| Crystal | Space group | Method | Result |
|---|---|---|---|
| C7H5NdO7S | P-1 | r2SCAN+rVV10 | density-of-states mass of conduction electrons 12 m_e; conduction-band effective DOS at 300 K 1e+21 per cm³; energy of the next conduction band above the lowest one 0.01 eV; hole effective mass 10 m_e; hole density-of-states effective mass 7.2 m_e; effective valence band density of states (300 K) 4.8e+20 per cm³ |
| perovskite HoScO3 | - | r2SCAN | density-of-states mass of conduction electrons 4.5 m_e; conduction-band effective DOS at 300 K 2.4e+20 per cm³; energy of the next conduction band above the lowest one 0.00 eV; hole effective mass 1.5 m_e; hole density-of-states effective mass 2.0 m_e; effective valence band density of states (300 K) 7.2e+19 per cm³ |
| Ir1 O6 Rb1 Sb1 | #149 | r2SCAN | density-of-states mass of conduction electrons 2.8 m_e; conduction-band effective DOS at 300 K 1.1e+20 per cm³; energy separation to the next conduction band of the same spin 0.46 eV; hole effective mass 7.0 m_e; hole density-of-states effective mass 8.1 m_e; effective valence band density of states (300 K) 5.8e+20 per cm³ |
| Bi2 Ni1 O6 Y1 | #146 | r2SCAN+U | density-of-states mass of conduction electrons 17 m_e; conduction-band effective DOS at 300 K 1.7e+21 per cm³; energy separation to the next conduction band of the same spin 2.83 eV; hole effective mass 11 m_e; hole density-of-states effective mass 10 m_e; effective valence band density of states (300 K) 8.5e+20 per cm³ |
| Cu1 O14 P4 Sc2 | #14 | r2SCAN | density-of-states mass of conduction electrons 12 m_e; conduction-band effective DOS at 300 K 9.8e+20 per cm³; energy separation to the next conduction band of the same spin 0.00 eV; exchange splitting between the conduction band minima of the two spin channels 3.19 eV; hole effective mass 7.9 m_e; hole density-of-states effective mass 3.7 m_e |
| Gd1 La1 O2 Sb2 Zn2 | #99 | r2SCAN | density-of-states mass of conduction electrons 0.32 m_e; conduction-band effective DOS at 300 K 4.6e+18 per cm³; energy separation to the next conduction band of the same spin 0.40 eV; hole effective mass 0.33 m_e; hole density-of-states effective mass 2.3 m_e; effective valence band density of states (300 K) 8.7e+19 per cm³ |
| Ba2 Mg1 O3 | #15 | r2SCAN | density-of-states mass of conduction electrons 2.5 m_e; conduction-band effective DOS at 300 K 1e+20 per cm³; energy of the next conduction band above the lowest one 0.00 eV; hole effective mass 3.6 m_e; hole density-of-states effective mass 5.6 m_e; effective valence band density of states (300 K) 3.3e+20 per cm³ |
| C11H12F2O4 | #5 | r2SCAN+rVV10 | density-of-states mass of conduction electrons 3.8 m_e; conduction-band effective DOS at 300 K 1.8e+20 per cm³; energy of the next conduction band above the lowest one 0.17 eV; hole effective mass 4.3 m_e; hole density-of-states effective mass 6.7 m_e; effective valence band density of states (300 K) 4.4e+20 per cm³ |
| As2 Mn1 Sr2 | #36 | r2SCAN+rVV10 | density-of-states mass of conduction electrons 0.63 m_e; conduction-band effective DOS at 300 K 1.3e+19 per cm³; energy separation to the next conduction band of the same spin 0.25 eV; hole effective mass 1.9 m_e; hole density-of-states effective mass 2.1 m_e; effective valence band density of states (300 K) 7.7e+19 per cm³ |
| B1 Na1 O4 Si1 | #173 | r2SCAN | density-of-states mass of conduction electrons 0.53 m_e; conduction-band effective DOS at 300 K 9.6e+18 per cm³; energy of the next conduction band above the lowest one 2.12 eV; hole effective mass 2.7 m_e; hole density-of-states effective mass 3.2 m_e; effective valence band density of states (300 K) 1.4e+20 per cm³ |
| Br2 Cl4 Rb2 Th1 | #139 | r2SCAN+rVV10 | density-of-states mass of conduction electrons 8.7 m_e; conduction-band effective DOS at 300 K 6.5e+20 per cm³; energy of the next conduction band above the lowest one 0.20 eV; hole effective mass 2.2 m_e; hole density-of-states effective mass 5.4 m_e; effective valence band density of states (300 K) 3.1e+20 per cm³ |
| Fe1 La6 S14 Sn2 | #143 | r2SCAN | density-of-states mass of conduction electrons 4.9 m_e; conduction-band effective DOS at 300 K 2.7e+20 per cm³; energy separation to the next conduction band of the same spin 0.30 eV; exchange splitting between the conduction band minima of the two spin channels 0.58 eV; hole effective mass 7.0 m_e; hole density-of-states effective mass 4.2 m_e |
| Cu1 Ga1 S1 Te1 | #9 | r2SCAN | density-of-states mass of conduction electrons 0.13 m_e; conduction-band effective DOS at 300 K 1.2e+18 per cm³; energy of the next conduction band above the lowest one 0.94 eV; hole effective mass 0.50 m_e; hole density-of-states effective mass 0.62 m_e; effective valence band density of states (300 K) 1.2e+19 per cm³ |
| SrCaTi2Ge2O10 | P21 | r2SCAN | density-of-states mass of conduction electrons 1.5 m_e; conduction-band effective DOS at 300 K 4.8e+19 per cm³; energy of the next conduction band above the lowest one 0.12 eV; hole effective mass 3.2 m_e; hole density-of-states effective mass 6.2 m_e; effective valence band density of states (300 K) 3.9e+20 per cm³ |
| F6 Pb1 Rb1 Tl1 | #149 | r2SCAN | density-of-states mass of conduction electrons 12 m_e; conduction-band effective DOS at 300 K 1.1e+21 per cm³; energy of the next conduction band above the lowest one 1.93 eV; hole effective mass 7.0 m_e; hole density-of-states effective mass 13 m_e; effective valence band density of states (300 K) 1.2e+21 per cm³ |
| C12H28Cl2CuN4O2 | #2 | r2SCAN+rVV10 | density-of-states mass of conduction electrons 13 m_e; conduction-band effective DOS at 300 K 1.1e+21 per cm³; energy separation to the next conduction band of the same spin 3.61 eV; hole effective mass 2.3 m_e; hole density-of-states effective mass 4.3 m_e; effective valence band density of states (300 K) 2.2e+20 per cm³ |
| Rb3CmV2O8 | #164 | r2SCAN | density-of-states mass of conduction electrons 2.6 m_e; conduction-band effective DOS at 300 K 1.1e+20 per cm³; energy separation to the next conduction band of the same spin 0.00 eV; hole effective mass 10 m_e; hole density-of-states effective mass 11 m_e; effective valence band density of states (300 K) 8.8e+20 per cm³ |
| Bi2Ge3S6 | C2/m | r2SCAN | density-of-states mass of conduction electrons 0.86 m_e; conduction-band effective DOS at 300 K 2e+19 per cm³; energy of the next conduction band above the lowest one 0.32 eV; hole effective mass 0.48 m_e; hole density-of-states effective mass 0.43 m_e; effective valence band density of states (300 K) 7.1e+18 per cm³ |
| CeMoO4Cl | P21/c | r2SCAN+U | density-of-states mass of conduction electrons 5.4 m_e; conduction-band effective DOS at 300 K 3.2e+20 per cm³; energy separation to the next conduction band of the same spin 0.02 eV; exchange splitting between the conduction band minima of the two spin channels 0.02 eV; hole density-of-states effective mass 20 m_e; effective valence band density of states (300 K) 2.2e+21 per cm³ |
| Ca1 Mo1 N4 Sr2 | #31 | r2SCAN | density-of-states mass of conduction electrons 3.5 m_e; conduction-band effective DOS at 300 K 1.6e+20 per cm³; energy of the next conduction band above the lowest one 0.10 eV; hole effective mass 2.0 m_e; hole density-of-states effective mass 2.0 m_e; effective valence band density of states (300 K) 6.9e+19 per cm³ |
| C4H6ClLiN2 | Pca21 | r2SCAN+rVV10 | density-of-states mass of conduction electrons 3.6 m_e; conduction-band effective DOS at 300 K 1.7e+20 per cm³; energy of the next conduction band above the lowest one 0.01 eV; hole effective mass 3.0 m_e; hole density-of-states effective mass 7.3 m_e; effective valence band density of states (300 K) 5e+20 per cm³ |
| F5 Fe1 O2 Zn1 | #74 | r2SCAN+U | density-of-states mass of conduction electrons 11 m_e; conduction-band effective DOS at 300 K 9.2e+20 per cm³; energy separation to the next conduction band of the same spin 0.00 eV; exchange splitting between the conduction band minima of the two spin channels 0.33 eV; hole effective mass 43 m_e; hole density-of-states effective mass 18 m_e |
| Ga1 In1 Te4 Zn1 | #82 | r2SCAN+rVV10 | density-of-states mass of conduction electrons 0.45 m_e; conduction-band effective DOS at 300 K 7.6e+18 per cm³; energy of the next conduction band above the lowest one 0.16 eV; hole effective mass 0.55 m_e; hole density-of-states effective mass 1.2 m_e; effective valence band density of states (300 K) 3.2e+19 per cm³ |
| rorisite (CaClF) | #129 | r2SCAN | density-of-states mass of conduction electrons 0.69 m_e; conduction-band effective DOS at 300 K 1.4e+19 per cm³; energy of the next conduction band above the lowest one 0.85 eV; hole effective mass 7.7 m_e; hole density-of-states effective mass 17 m_e; effective valence band density of states (300 K) 1.8e+21 per cm³ |